DFT results

Crystal & Space group & System & Theory & Remark & Result \\
\hline
triclinic C$_{16}$H$_{30}$Si$_{2}$ & P$\bar{1}$, No. 2 & at 2 GPa & rVV10 & doubtful: two programs disagree under rVV10 & m$_{h}$* (harmonic average over directions) 2.687 m_e \\
monoclinic Bi$_{2}$TaAsO$_{8}$ & P2/c, No. 13 & - & DFT (r2SCAN) & - & m$_{h}$* (harmonic average over directions) 0.958 m_e \\
triclinic ordered Mg$_{0.2}$Cd$_{0.4}$Zn$_{0.4}$O & P1, No. 1 & -1% biaxial strain in the (001) plane & DFT (PBEsol) & doubtful: it relaxed to a cell whose proportions differ from the given one's by over 8% & m$_{h}$* (harmonic average over directions) 0.363 m_e; energy difference ΔE with respect to the unstrained lattice 0.639 meV/atom; direction-averaged in-plane stress σ$_{ip}$ (positive for tension) -0.826 GPa \\
trigonal Zn$_{6}$S$_{2}$SeTe$_{3}$ & P3m1, No. 156 & - & DFT (PBEsol) & - & m$_{h}$* (harmonic average over directions) 0.220 m_e \\
C17H22O5S & P1 & at 3 GPa & HSE06+D3(BJ) & doubtful & m$_{h}$* (harmonic average over directions) 3.956 m_e \\
triclinic C$_{5}$H$_{3}$ClN$_{2}$O$_{2}$ & P1, No. 1 & at 4 GPa & vdW-DF-cx & doubtful & m$_{h}$* (harmonic average over directions) 4.641 m_e \\
tetragonal BiAsS$_{4}$ & I$\bar{4}$, No. 82 & - & DFT-LDA & - & m$_{h}$* (harmonic average over directions) 0.690 m_e \\
rhombohedral ZnMn$_{2}$TiO$_{6}$ & R3, No. 146 & -1.5% biaxial strain in the (0001) plane & hybrid DFT (HSE06) & - & m$_{h}$* (harmonic average over directions) 3.240 m_e; highest spin magnetic moment among all atomic sites 4.297 μ_B; energy difference ΔE with respect to the unstrained lattice 5.901 meV/atom; direction-averaged in-plane stress σ$_{ip}$ (positive for tension) -6.176 GPa \\
orthorhombic Mn$_{4}$P$_{2}$O$_{9}$ & Pnma, No. 62 & - & DFT (r2SCAN) & - & m$_{h}$* (harmonic average over directions) 2.405 m_e; highest spin magnetic moment among all atomic sites 4.309 μ_B \\
rhombohedral ordered NaTa$_{0.5}$Nb$_{0.5}$O$_{3}$ & R3, No. 146 & - & DFT (PBEsol) & doubtful & m$_{h}$* (harmonic average over directions) 4.197 m_e \\
zinc-blende beryllium selenide & F$\bar{4}$3m, No. 216 & -2% biaxial strain in the (111) plane & DFT (PBEsol) & - & m$_{h}$* (harmonic average over directions) 0.348 m_e; energy difference ΔE with respect to the unstrained lattice 8.536 meV/atom; direction-averaged in-plane stress σ$_{ip}$ (positive for tension) -4.090 GPa \\
rhombohedral LiSc$_{2}$BiO$_{6}$ & R3, No. 146 & R3 order with 12% unlike pairs & DFT (PBEsol) & doubtful & m$_{h}$* (harmonic average over directions) 4.283 m_e \\